DFT results

| Compound | Case | Theory | Remark | Result |
|---|---|---|---|---|
| gas-phase reaction PdCl → Pd + Cl | - | a collision-limit estimate on r2SCAN-D4//PBE0-D3(BJ) | not checked against measurements | log₁₀ of the upper-bound high-pressure-limit rate coefficient in s⁻¹ at 200 °C -20.6; log₁₀ of the upper-bound high-pressure-limit rate coefficient in s⁻¹ at 300 °C -14.5; log₁₀ of the upper-bound high-pressure-limit rate coefficient in s⁻¹ at 400 °C -10.3 |
| gas-phase reaction [Sn(NH2)2]2 → 2 Sn(NH2)2 | - | a collision-limit estimate on r2SCAN-D4//PBE0-D3(BJ) | not checked against measurements | log₁₀ of the upper-bound high-pressure-limit rate coefficient in s⁻¹ at 200 °C 4.1; log₁₀ of the upper-bound high-pressure-limit rate coefficient in s⁻¹ at 300 °C 6.8; log₁₀ of the upper-bound high-pressure-limit rate coefficient in s⁻¹ at 400 °C 8.7 |
| the gas-phase reaction Fe(dmae)2 → Fe(dmae) + dmae | dmae: 2-dimethylaminoethoxo | a collision-limit estimate on r2SCAN-D4//PBE0-D3(BJ) | not checked against measurements; the functionals disagree widely; a ground state's spin is unsure | log₁₀ of the upper-bound high-pressure-limit rate coefficient in s⁻¹ at 200 °C -25.5; log₁₀ of the upper-bound high-pressure-limit rate coefficient in s⁻¹ at 300 °C -17.4; log₁₀ of the upper-bound high-pressure-limit rate coefficient in s⁻¹ at 400 °C -11.6 |
| gas-phase reaction Pt(CO)3(SMe2) → Pt(CO)3 + Me2S | - | a collision-limit estimate on ωB97M(2)//PBE0-D3(BJ) | not checked against measurements | log₁₀ of the upper-bound high-pressure-limit rate coefficient in s⁻¹ at 200 °C 12.3 |
| gas-phase reaction SiH3(iPr-amd) → SiH3 + iPr-amd | iPr-amd: N,N'-diisopropylacetamidinato | a collision-limit estimate on PBE0-D3(BJ) | not checked against measurements | log₁₀ of the upper-bound high-pressure-limit rate coefficient in s⁻¹ at 200 °C -20.7; log₁₀ of the upper-bound high-pressure-limit rate coefficient in s⁻¹ at 300 °C -13.7; log₁₀ of the upper-bound high-pressure-limit rate coefficient in s⁻¹ at 400 °C -8.8 |
| gas-phase reaction BCl2Br → BClBr + Cl | - | a collision-limit estimate on ωB97M(2)//PBE0-D3(BJ) | not checked against measurements | log₁₀ of the upper-bound high-pressure-limit rate coefficient in s⁻¹ at 200 °C -37.4; log₁₀ of the upper-bound high-pressure-limit rate coefficient in s⁻¹ at 300 °C -27.9; log₁₀ of the upper-bound high-pressure-limit rate coefficient in s⁻¹ at 400 °C -21.2 |
| gas-phase reaction Ge(SiCl3)Cl3 → GeCl3 + SiCl3 | - | a collision-limit estimate on ωB97M(2)//PBE0-D3(BJ) | not checked against measurements | log₁₀ of the upper-bound high-pressure-limit rate coefficient in s⁻¹ at 200 °C -12.5; log₁₀ of the upper-bound high-pressure-limit rate coefficient in s⁻¹ at 300 °C -6.8; log₁₀ of the upper-bound high-pressure-limit rate coefficient in s⁻¹ at 400 °C -2.8 |
| gas-phase reaction ScFCl2 → ScCl2 + F | - | a collision-limit estimate on PBE0-D3(BJ) | not checked against measurements | log₁₀ of the upper-bound high-pressure-limit rate coefficient in s⁻¹ at 200 °C -53.3; log₁₀ of the upper-bound high-pressure-limit rate coefficient in s⁻¹ at 300 °C -41.1; log₁₀ of the upper-bound high-pressure-limit rate coefficient in s⁻¹ at 400 °C -32.5 |
| gas-phase reaction BCl2(NC4H8) → BCl2 + NC4H8 | NC4H8: pyrrolidino | a collision-limit estimate on PBE0-D3(BJ) | not checked against measurements | log₁₀ of the upper-bound high-pressure-limit rate coefficient in s⁻¹ at 200 °C -36.0; log₁₀ of the upper-bound high-pressure-limit rate coefficient in s⁻¹ at 300 °C -26.2; log₁₀ of the upper-bound high-pressure-limit rate coefficient in s⁻¹ at 400 °C -19.4 |
| gas-phase reaction SI2 → SI + I | - | a collision-limit estimate on r2SCAN-D4//PBE0-D3(BJ) | not checked against measurements; spin-orbit coupling is treated only roughly | log₁₀ of the upper-bound high-pressure-limit rate coefficient in s⁻¹ at 200 °C -0.6; log₁₀ of the upper-bound high-pressure-limit rate coefficient in s⁻¹ at 300 °C 2.2; log₁₀ of the upper-bound high-pressure-limit rate coefficient in s⁻¹ at 400 °C 4.2 |
| gas-phase reaction GeCl3(OH) → GeCl3 + OH | - | a collision-limit estimate on r2SCAN-D4//PBE0-D3(BJ) | not checked against measurements | log₁₀ of the upper-bound high-pressure-limit rate coefficient in s⁻¹ at 200 °C -25.0; log₁₀ of the upper-bound high-pressure-limit rate coefficient in s⁻¹ at 300 °C -17.6; log₁₀ of the upper-bound high-pressure-limit rate coefficient in s⁻¹ at 400 °C -12.4 |
| gas-phase reaction Ti(NEtMe)(OMe)3 → Ti(OMe)3 + NEtMe | - | a collision-limit estimate on ωB97M(2)//PBE0-D3(BJ) | not checked against measurements | log₁₀ of the upper-bound high-pressure-limit rate coefficient in s⁻¹ at 200 °C -11.2; log₁₀ of the upper-bound high-pressure-limit rate coefficient in s⁻¹ at 300 °C -5.5; log₁₀ of the upper-bound high-pressure-limit rate coefficient in s⁻¹ at 400 °C -1.5 |
| gas-phase reaction CrBr3 → CrBr2 + Br | - | a collision-limit estimate on PBE0-D3(BJ) | not checked against measurements | log₁₀ of the upper-bound high-pressure-limit rate coefficient in s⁻¹ at 200 °C -8.1; log₁₀ of the upper-bound high-pressure-limit rate coefficient in s⁻¹ at 300 °C -3.7; log₁₀ of the upper-bound high-pressure-limit rate coefficient in s⁻¹ at 400 °C -0.7 |
| the gas-phase reaction ScF2 → ScF + F | - | a collision-limit estimate on r2SCAN-D4//PBE0-D3(BJ) | not checked against measurements; a ground state's spin is unsure | log₁₀ of the upper-bound high-pressure-limit rate coefficient in s⁻¹ at 200 °C -55.2; log₁₀ of the upper-bound high-pressure-limit rate coefficient in s⁻¹ at 300 °C -42.9; log₁₀ of the upper-bound high-pressure-limit rate coefficient in s⁻¹ at 400 °C -34.2 |
| the gas-phase reaction Co(MeCp)(C4H6) → Co(C4H6) + MeCp | C4H6: butadiene | a collision-limit estimate on CCSD(T)//PBE0-D3(BJ) | not checked against measurements; a ground state's spin is unsure; a large T1 diagnostic | log₁₀ of the upper-bound high-pressure-limit rate coefficient in s⁻¹ at 200 °C -30.7; log₁₀ of the upper-bound high-pressure-limit rate coefficient in s⁻¹ at 300 °C -21.6; log₁₀ of the upper-bound high-pressure-limit rate coefficient in s⁻¹ at 400 °C -15.2 |
| gas-phase reaction Hf(NMe2)3(NEtMe) → Hf(NMe2)2(NEtMe) + NMe2 | - | a collision-limit estimate on r2SCAN-D4//PBE0-D3(BJ) | not checked against measurements | log₁₀ of the upper-bound high-pressure-limit rate coefficient in s⁻¹ at 200 °C -20.1; log₁₀ of the upper-bound high-pressure-limit rate coefficient in s⁻¹ at 300 °C -13.1; log₁₀ of the upper-bound high-pressure-limit rate coefficient in s⁻¹ at 400 °C -8.2 |